DFT results

formula	symmetry	method	remark	result
Mg2Ru2SnGe	P4mm	r2SCAN	-	elastic stiffness constant C<sub>11</sub> 164 GPa; elastic stiffness constant C<sub>12</sub> 37.6 GPa; elastic stiffness constant C<sub>13</sub> 57.0 GPa; elastic stiffness constant C<sub>33</sub> 144 GPa; elastic stiffness constant C<sub>44</sub> 28.7 GPa; elastic stiffness constant C<sub>66</sub> 66.1 GPa
GaCoY<sub>2</sub>	Amm2	r2SCAN	-	elastic stiffness constant C<sub>44</sub> 7.5 GPa; elastic stiffness constant C<sub>55</sub> 32.8 GPa; elastic stiffness constant C<sub>66</sub> 47.4 GPa
CuBa<sub>3</sub>Sb<sub>2</sub>O<sub>9</sub>	C2/m	r2SCAN	elastically unstable	elastic stiffness constant C<sub>46</sub> 64.3 GPa
Gd<sub>3</sub>Si<sub>2</sub>S<sub>8</sub>Br	C2/c	r2SCAN	-	elastic stiffness constant C<sub>11</sub> 71.5 GPa; elastic stiffness constant C<sub>12</sub> 39.5 GPa; elastic stiffness constant C<sub>13</sub> 32.8 GPa; elastic stiffness constant C<sub>22</sub> 87.7 GPa; elastic stiffness constant C<sub>23</sub> 48.7 GPa; elastic stiffness constant C<sub>33</sub> 111 GPa
SnSrO<sub>2</sub>	Pmmn	r2SCAN+rVV10	elastically unstable	elastic stiffness constant C<sub>44</sub> 15.0 GPa; elastic stiffness constant C<sub>55</sub> -1.3 GPa; elastic stiffness constant C<sub>66</sub> 9.5 GPa
HfCu<sub>4</sub>S<sub>4</sub>	I-42m	r2SCAN	-	elastic stiffness constant C<sub>11</sub> 131 GPa; elastic stiffness constant C<sub>12</sub> 51.3 GPa; elastic stiffness constant C<sub>13</sub> 61.4 GPa; elastic stiffness constant C<sub>33</sub> 111 GPa; elastic stiffness constant C<sub>44</sub> 35.6 GPa; elastic stiffness constant C<sub>66</sub> 47.7 GPa
Sn<sub>5</sub>GaMg<sub>6</sub>	P2/m	r2SCAN	-	elastic stiffness constant C<sub>11</sub> 72.3 GPa; elastic stiffness constant C<sub>12</sub> 39.5 GPa; elastic stiffness constant C<sub>13</sub> 45.5 GPa; elastic stiffness constant C<sub>22</sub> 68.8 GPa; elastic stiffness constant C<sub>23</sub> 42.5 GPa; elastic stiffness constant C<sub>33</sub> 66.9 GPa
NiCa<sub>2</sub>Si<sub>3</sub>	Fmmm	r2SCAN	-	elastic stiffness constant C<sub>11</sub> 196 GPa; elastic stiffness constant C<sub>12</sub> 29.1 GPa; elastic stiffness constant C<sub>13</sub> 59.1 GPa; elastic stiffness constant C<sub>22</sub> 105 GPa; elastic stiffness constant C<sub>23</sub> 29.3 GPa; elastic stiffness constant C<sub>33</sub> 197 GPa
Y<sub>4</sub>GeSe<sub>2</sub>S	P2/m	r2SCAN	-	elastic stiffness constant C<sub>11</sub> 146 GPa; elastic stiffness constant C<sub>12</sub> 40.2 GPa; elastic stiffness constant C<sub>13</sub> 54.8 GPa; elastic stiffness constant C<sub>22</sub> 147 GPa; elastic stiffness constant C<sub>23</sub> 55.3 GPa; elastic stiffness constant C<sub>33</sub> 129 GPa
Re<sub>2</sub>Th<sub>2</sub>Si<sub>2</sub>C	C2/m	r2SCAN	-	elastic stiffness constant C<sub>46</sub> -1.6 GPa
YSc2Te4	C2/m	r2SCAN+rVV10	-	elastic stiffness constant C<sub>11</sub> 79.1 GPa; elastic stiffness constant C<sub>12</sub> 31.9 GPa; elastic stiffness constant C<sub>13</sub> 34.8 GPa; elastic stiffness constant C<sub>22</sub> 82.7 GPa; elastic stiffness constant C<sub>23</sub> 27.6 GPa; elastic stiffness constant C<sub>33</sub> 81.8 GPa
PbCuPr	P6<sub>3</sub>/mmc	r2SCAN	-	elastic stiffness constant C<sub>11</sub> 146 GPa; elastic stiffness constant C<sub>12</sub> 53.6 GPa; elastic stiffness constant C<sub>13</sub> 43.9 GPa; elastic stiffness constant C<sub>33</sub> 80.8 GPa; elastic stiffness constant C<sub>44</sub> 47.2 GPa
C3H2AgN3O3	P2_1/c	r2SCAN+rVV10	-	elastic stiffness constant C<sub>44</sub> 26.1 GPa; elastic stiffness constant C<sub>55</sub> 19.4 GPa; elastic stiffness constant C<sub>66</sub> 6.7 GPa; elastic stiffness constant C<sub>15</sub> 7.5 GPa; elastic stiffness constant C<sub>25</sub> 16.4 GPa; elastic stiffness constant C<sub>35</sub> 22.2 GPa
Au<sub>3</sub>Tm	Pmmn	r2SCAN	-	elastic stiffness constant C<sub>44</sub> 48.5 GPa; elastic stiffness constant C<sub>55</sub> 23.6 GPa; elastic stiffness constant C<sub>66</sub> 30.7 GPa
CrK<sub>2</sub>H<sub>2</sub>F<sub>8</sub>	P2<sub>1</sub>/c	r2SCAN+U	-	elastic stiffness constant C<sub>46</sub> 1.4 GPa
Ag<sub>3</sub>ScAs<sub>2</sub>O<sub>8</sub>	C2/m	r2SCAN	-	elastic stiffness constant C<sub>11</sub> 157 GPa; elastic stiffness constant C<sub>12</sub> 67.3 GPa; elastic stiffness constant C<sub>13</sub> 96.6 GPa; elastic stiffness constant C<sub>22</sub> 159 GPa; elastic stiffness constant C<sub>23</sub> 64.4 GPa; elastic stiffness constant C<sub>33</sub> 131 GPa
Bi<sub>2</sub>GaMg<sub>4</sub>	P1	r2SCAN	-	elastic stiffness constant C<sub>45</sub> 2.5 GPa; elastic stiffness constant C<sub>46</sub> -2.5 GPa; elastic stiffness constant C<sub>56</sub> 3.5 GPa
Ga<sub>3</sub>Pt<sub>2</sub>RuSc<sub>3</sub>	P-62m	r2SCAN	-	elastic stiffness constant C<sub>11</sub> 232 GPa; elastic stiffness constant C<sub>12</sub> 118 GPa; elastic stiffness constant C<sub>13</sub> 102 GPa; elastic stiffness constant C<sub>33</sub> 159 GPa; elastic stiffness constant C<sub>44</sub> 56.6 GPa
Ga<sub>4</sub>Co<sub>5</sub>Mn	P4/mmm	r2SCAN	-	elastic stiffness constant C<sub>11</sub> 235 GPa; elastic stiffness constant C<sub>12</sub> 144 GPa; elastic stiffness constant C<sub>13</sub> 135 GPa; elastic stiffness constant C<sub>33</sub> 295 GPa; elastic stiffness constant C<sub>44</sub> 123 GPa; elastic stiffness constant C<sub>66</sub> 137 GPa
manganese metasilicate	Pbcn	r2SCAN+U	-	elastic stiffness constant C<sub>44</sub> 60.8 GPa; elastic stiffness constant C<sub>55</sub> 39.3 GPa; elastic stiffness constant C<sub>66</sub> 47.2 GPa
Sr2PtAs2	C2/m	r2SCAN+rVV10	-	elastic stiffness constant C<sub>46</sub> -1.6 GPa
PtMgY	Pnma	r2SCAN	-	elastic stiffness constant C<sub>44</sub> 43.2 GPa; elastic stiffness constant C<sub>55</sub> 26.8 GPa; elastic stiffness constant C<sub>66</sub> 40.7 GPa
BaSi2O4(OH)2·2H2O	P21/c	r2SCAN	-	elastic stiffness constant C<sub>11</sub> 106 GPa; elastic stiffness constant C<sub>12</sub> 38.1 GPa; elastic stiffness constant C<sub>13</sub> 35.8 GPa; elastic stiffness constant C<sub>22</sub> 55.0 GPa; elastic stiffness constant C<sub>23</sub> 23.0 GPa; elastic stiffness constant C<sub>33</sub> 86.5 GPa
Al<sub>3</sub>LaSi<sub>2</sub>	P6/mmm	r2SCAN	-	elastic stiffness constant C<sub>11</sub> 140 GPa; elastic stiffness constant C<sub>12</sub> 42.5 GPa; elastic stiffness constant C<sub>13</sub> 65.3 GPa; elastic stiffness constant C<sub>33</sub> 153 GPa; elastic stiffness constant C<sub>44</sub> 44.0 GPa
Sr8ZnIn2	C2/m	r2SCAN	-	elastic stiffness constant C<sub>46</sub> 1.1 GPa
In<sub>2</sub>TeSe<sub>4</sub>	I4/m	r2SCAN+rVV10	-	elastic stiffness constant C<sub>16</sub> -4.4 GPa
Mo<sub>4</sub>W<sub>2</sub>V<sub>5</sub>	C2/m	r2SCAN	-	elastic stiffness constant C<sub>46</sub> -5.1 GPa
Mg2PdAg	P4/mmm	r2SCAN	-	elastic stiffness constant C<sub>11</sub> 106 GPa; elastic stiffness constant C<sub>12</sub> 73.6 GPa; elastic stiffness constant C<sub>13</sub> 74.5 GPa; elastic stiffness constant C<sub>33</sub> 93.9 GPa; elastic stiffness constant C<sub>44</sub> 56.7 GPa; elastic stiffness constant C<sub>66</sub> 51.6 GPa
Tl<sub>2</sub>Cu<sub>3</sub>Se<sub>6</sub>O<sub>18</sub>	P-1	r2SCAN	-	elastic stiffness constant C<sub>11</sub> 65.7 GPa; elastic stiffness constant C<sub>12</sub> 27.1 GPa; elastic stiffness constant C<sub>13</sub> 28.7 GPa; elastic stiffness constant C<sub>22</sub> 46.5 GPa; elastic stiffness constant C<sub>23</sub> 13.0 GPa; elastic stiffness constant C<sub>33</sub> 48.0 GPa
InTaO3	C2/m	r2SCAN	-	elastic stiffness constant C<sub>11</sub> 135 GPa; elastic stiffness constant C<sub>12</sub> 49.0 GPa; elastic stiffness constant C<sub>13</sub> 34.0 GPa; elastic stiffness constant C<sub>22</sub> 104 GPa; elastic stiffness constant C<sub>23</sub> 10.0 GPa; elastic stiffness constant C<sub>33</sub> 34.3 GPa
lanthanum fluoride molybdate	C2/m	r2SCAN	-	elastic stiffness constant C<sub>11</sub> 94.3 GPa; elastic stiffness constant C<sub>12</sub> 29.3 GPa; elastic stiffness constant C<sub>13</sub> 61.0 GPa; elastic stiffness constant C<sub>22</sub> 133 GPa; elastic stiffness constant C<sub>23</sub> 26.8 GPa; elastic stiffness constant C<sub>33</sub> 112 GPa
Mg4Pt2Ag	R-3m	r2SCAN	-	elastic stiffness constant C<sub>11</sub> 142 GPa; elastic stiffness constant C<sub>12</sub> 73.2 GPa; elastic stiffness constant C<sub>13</sub> 59.2 GPa; elastic stiffness constant C<sub>33</sub> 131 GPa; elastic stiffness constant C<sub>44</sub> 33.4 GPa; elastic stiffness constant C<sub>14</sub> -0.9 GPa